First-principles data

crystal	system	theory	remark	segregation energy referenced to an interstitial site in bulk RhAl (negative values favor segregation) [eV]
F dopant in an interstitial position at the Σ5 [001](310) symmetric tilt grain boundary in RhAl of CsCl type	interstitial site of lowest energy, 1 impurity atom per 0.84 nm²	DFT-r2SCAN	not checked against measurements	-3.21